Q: What does DFT-r2SCAN give for charge-compensated Y-doped tetragonal ZrO$_2$ (P42/nmc) with Y on 6.25% of cation sites and vacancies on 1.56% of O sites (polar-phase (111) in-plane lattice, ε$_∥$ = +3%, this phase in its lowest-energy epitaxial orientation, single quasirandom Zr$_{30}$Y$_2$O$_{63}$ supercell) (remark: not checked against measurements; the tetragonal cell is distorted, and is tetragonal only on average)?
A: The shortest edge of the pseudocubic cell is 5.155 Å, the middle edge of the pseudocubic cell is 5.186 Å and the longest edge of the pseudocubic cell is 5.290 Å.

Q: What does DFT-r2SCAN give for tetragonal HfO$_2$:Al,Ta (P42/nmc, 6.25% Al and 6.25% Ta relative to all cations) (polar-phase (001) in-plane lattice, ε$_∥$ = +2%, this phase in its lowest-energy epitaxial orientation, single quasirandom Hf$_{28}$Al$_2$Ta$_2$O$_{64}$ supercell) (remark: not checked against measurements; the tetragonal cell is distorted, and is tetragonal only on average)?
A: The shortest edge of the pseudocubic cell is 5.032 Å, the middle edge of the pseudocubic cell is 5.091 Å and the longest edge of the pseudocubic cell is 5.362 Å.

Q: What does r2SCAN+rVV10 give for tetragonal P42/nmc HfO$_2$ with Ce substituting 6.25% of the cations (polar-phase (111) in-plane lattice, ε$_∥$ = -3%, this phase in its lowest-energy epitaxial orientation, single quasirandom Hf$_{30}$Ce$_2$O$_{64}$ supercell) (remark: not checked against measurements; the tetragonal cell is distorted, and is tetragonal only on average)?
A: The shortest edge of the pseudocubic cell is 5.127 Å, the middle edge of the pseudocubic cell is 5.135 Å and the longest edge of the pseudocubic cell is 5.267 Å.

Q: What does DFT-PBEsol give for the nonpolar orthorhombic Pbcn polymorph of HfO$_2$ in which Gd occupies 3.12% and Sc occupies 3.12% of the metal sites while vacancies on 1.56% of the O sites maintain electroneutrality (zero stress, one Hf$_{30}$GdScO$_{63}$ special quasirandom structure (SQS)) (remark: not checked against measurements)?
A: The shortest edge of the pseudocubic cell is 4.948 Å, the middle edge of the pseudocubic cell is 5.188 Å and the longest edge of the pseudocubic cell is 5.644 Å.

Q: What does r2SCAN+rVV10 give for tetragonal (P42/nmc) ZrO2 with Sn on 25% of the cation sites (stress-free, one quasi-random Zr24Sn8O64 cell) (remark: not checked against measurements; the tetragonal cell is distorted, and is tetragonal only on average)?
A: The shortest edge of the pseudocubic cell is 5.074 Å, the middle edge of the pseudocubic cell is 5.097 Å and the longest edge of the pseudocubic cell is 5.289 Å.

Task: estimate the DFT-r2SCAN result for antipolar orthorhombic (Pbca) Hf0.5Zr0.5O2 with Dy on 6.25% of the cation sites and compensating vacancies on 1.56% of the O sites (stress-free, one quasi-random Hf15Zr15Dy2O63 cell) (remark: not checked against measurements).
Answer: shortest edge of the pseudocubic cell 5.044 Å, middle edge of the pseudocubic cell 5.110 Å and longest edge of the pseudocubic cell 5.264 Å

Q: What does DFT-r2SCAN give for non-polar orthorhombic HfO$_2$ (space group Pbcn) doped with 9.38 cat.% Pb and charge-balanced by oxygen vacancies on 4.69% of oxygen sites (zero stress, one Hf$_{29}$Pb$_3$O$_{61}$ special quasirandom structure (SQS)) (remark: not checked against measurements)?
A: The shortest edge of the pseudocubic cell is 4.944 Å, the middle edge of the pseudocubic cell is 5.246 Å and the longest edge of the pseudocubic cell is 5.715 Å.

Q: What does r2SCAN+rVV10 give for monoclinic ZrO$_2$, space group P21/c, with Ti substituted on 6.25% of the cation sublattice (polar-phase (001) in-plane lattice, ε$_∥$ = -1%, this phase in its lowest-energy epitaxial orientation, single quasirandom Zr$_{30}$Ti$_2$O$_{64}$ supercell) (remark: not checked against measurements)?
A: The shortest edge of the pseudocubic cell is 4.990 Å, the middle edge of the pseudocubic cell is 5.212 Å and the longest edge of the pseudocubic cell is 5.294 Å.

Task: estimate the DFT-PBEsol result for C-substituted Pbca Hf$_{0.5}$Zr$_{0.5}$O$_2$ (antipolar orthorhombic), C/(all cations) = 3.12% (zero stress, one Zr$_{16}$Hf$_{15}$CO$_{64}$ special quasirandom structure (SQS)) (remark: not checked against measurements).
Answer: shortest edge of the pseudocubic cell 5.017 Å, middle edge of the pseudocubic cell 5.065 Å and longest edge of the pseudocubic cell 5.231 Å

Q: What does DFT-PBEsol give for yttrium–gadolinium co-doped tetragonal Hf$_{0.5}$Zr$_{0.5}$O$_2$ (P42/nmc), on 6.25% and 6.25% of cation sites respectively, with 3.12% of O sites vacant as compensation (zero stress, one Hf$_{14}$Zr$_{14}$Y$_2$Gd$_2$O$_{62}$ special quasirandom structure (SQS)) (remark: not checked against measurements; the tetragonal cell is distorted, and is tetragonal only on average; nearer to cubic than to tetragonal)?
A: The shortest edge of the pseudocubic cell is 5.111 Å, the middle edge of the pseudocubic cell is 5.120 Å and the longest edge of the pseudocubic cell is 5.123 Å.

Task: estimate the DFT-PBEsol result for monoclinic HfO$_2$, space group P21/c, doped with iron (12.5% of cation sites) and containing 3.12% compensating oxygen vacancies (zero stress, one Hf$_{28}$Fe$_4$O$_{62}$ special quasirandom structure (SQS)) (remark: not checked against measurements).
Answer: shortest edge of the pseudocubic cell 5.091 Å, middle edge of the pseudocubic cell 5.142 Å and longest edge of the pseudocubic cell 5.275 Å

Task: estimate the DFT-PBEsol result for Cd-doped antipolar orthorhombic Pbca HfO$_2$ with 3.12% Cd on the cation sites and 1.56% charge-compensating O vacancies on the O sites (zero stress, one Hf$_{31}$CdO$_{63}$ special quasirandom structure (SQS)) (remark: not checked against measurements).
Answer: shortest edge of the pseudocubic cell 4.992 Å, middle edge of the pseudocubic cell 5.065 Å and longest edge of the pseudocubic cell 5.222 Å

Q: What does DFT-HSE06 give for monoclinic (P21/c) ZrO2 with La on 6.25% of the cation sites and F on 3.12% of the anion sites (stress-free, one quasi-random Zr30La2O62F2 cell) (remark: not checked against measurements)?
A: The shortest edge of the pseudocubic cell is 5.201 Å, the middle edge of the pseudocubic cell is 5.231 Å and the longest edge of the pseudocubic cell is 5.363 Å.

Q: What does r2SCAN+rVV10 give for Al-doped antipolar orthorhombic Pbca HfO$_2$ with 6.25% Al on the cation sites and 1.56% charge-compensating O vacancies on the O sites (zero stress, one Hf$_{30}$Al$_2$O$_{63}$ special quasirandom structure (SQS)) (remark: not checked against measurements)?
A: The shortest edge of the pseudocubic cell is 4.981 Å, the middle edge of the pseudocubic cell is 5.023 Å and the longest edge of the pseudocubic cell is 5.189 Å.

Q: What does r2SCAN+rVV10 give for monoclinic ZrO$_2$, space group P21/c, with Ce substituted on 6.25% of the cation sublattice (polar-phase (001) in-plane lattice, ε$_∥$ = 0%, this phase in its lowest-energy epitaxial orientation, single quasirandom Zr$_{30}$Ce$_2$O$_{64}$ supercell) (remark: not checked against measurements)?
A: The shortest edge of the pseudocubic cell is 5.088 Å, the middle edge of the pseudocubic cell is 5.289 Å and the longest edge of the pseudocubic cell is 5.297 Å.

Q: What does DFT-HSE06 give for charge-compensated Yb-doped tetragonal HfO$_2$ (P42/nmc) with Yb on 6.25% of cation sites and vacancies on 1.56% of O sites (zero stress, one Hf$_{30}$Yb$_2$O$_{63}$ special quasirandom structure (SQS)) (remark: not checked against measurements; the tetragonal cell is distorted, and is tetragonal only on average)?
A: The shortest edge of the pseudocubic cell is 5.077 Å, the middle edge of the pseudocubic cell is 5.098 Å and the longest edge of the pseudocubic cell is 5.175 Å.

Task: estimate the DFT-PBEsol result for yttrium and phosphorus co-doped HfO$_2$, monoclinic P21/c polymorph, 9.38% and 9.38% of cation sites respectively (zero stress, one Hf$_{26}$Y$_3$P$_3$O$_{64}$ special quasirandom structure (SQS)) (remark: not checked against measurements).
Answer: shortest edge of the pseudocubic cell 5.150 Å, middle edge of the pseudocubic cell 5.196 Å and longest edge of the pseudocubic cell 5.363 Å

Task: estimate the DFT-r2SCAN result for Ce-substituted Pbca Hf$_{0.5}$Zr$_{0.5}$O$_2$ (antipolar orthorhombic), Ce/(all cations) = 6.25% (polar-phase (111) in-plane lattice, ε$_∥$ = 0%, this phase in its lowest-energy epitaxial orientation, single quasirandom Hf$_{15}$Zr$_{15}$Ce$_2$O$_{64}$ supercell) (remark: not checked against measurements).
Answer: shortest edge of the pseudocubic cell 5.067 Å, middle edge of the pseudocubic cell 5.105 Å and longest edge of the pseudocubic cell 5.271 Å

Task: estimate the DFT-r2SCAN result for Gd-doped antipolar orthorhombic Pbca ZrO$_2$ with 6.25% Gd on the cation sites and 1.56% charge-compensating O vacancies on the O sites (polar-phase (001) in-plane lattice, ε$_∥$ = -1%, this phase in its lowest-energy epitaxial orientation, single quasirandom Zr$_{30}$Gd$_2$O$_{63}$ supercell) (remark: not checked against measurements).
Answer: shortest edge of the pseudocubic cell 5.048 Å, middle edge of the pseudocubic cell 5.153 Å and longest edge of the pseudocubic cell 5.239 Å

Q: What does DFT (LDA) give for o-HfO$_2$ (Pbcn) (film constrained in plane to the (101) net of the polar phase, biaxially strained by +2%, in its own energetically favored orientation) (remark: not checked against measurements)?
A: The shortest edge of the pseudocubic cell is 4.931 Å, the middle edge of the pseudocubic cell is 5.077 Å and the longest edge of the pseudocubic cell is 5.542 Å.

Task: estimate the DFT-r2SCAN result for monoclinic (P21/c) ZrO2 with Ti on 3.12% of the cation sites (stress-free, one quasi-random Zr31TiO64 cell) (remark: not checked against measurements).
Answer: shortest edge of the pseudocubic cell 5.144 Å, middle edge of the pseudocubic cell 5.214 Å and longest edge of the pseudocubic cell 5.326 Å

Task: estimate the DFT-PBEsol result for tetragonal (P42/nmc) Hf0.5Zr0.5O2 with Sc on 12.5% of the cation sites and compensating vacancies on 3.12% of the O sites (stress-free, one quasi-random Hf14Zr14Sc4O62 cell) (remark: not checked against measurements).
Answer: shortest edge of the pseudocubic cell 5.052 Å, middle edge of the pseudocubic cell 5.055 Å and longest edge of the pseudocubic cell 5.122 Å

Q: What does r2SCAN+rVV10 give for tetragonal (P42/nmc) HfO2 with Eu on 6.25% of the cation sites and compensating vacancies on 1.56% of the O sites (stress-free, one quasi-random Hf30Eu2O63 cell) (remark: not checked against measurements; the tetragonal cell is distorted, and is tetragonal only on average)?
A: The shortest edge of the pseudocubic cell is 5.089 Å, the middle edge of the pseudocubic cell is 5.095 Å and the longest edge of the pseudocubic cell is 5.153 Å.

Q: What does DFT-HSE06 give for monoclinic (P21/c) ZrO2 with Si on 6.25% of the cation sites (stress-free, one quasi-random Zr30Si2O64 cell) (remark: not checked against measurements)?
A: The shortest edge of the pseudocubic cell is 5.135 Å, the middle edge of the pseudocubic cell is 5.179 Å and the longest edge of the pseudocubic cell is 5.361 Å.